Calculated properties

At the PBEsol level, PbVCSn (P3m1, trigonal) shows a volume of 20.1 Å³/atom.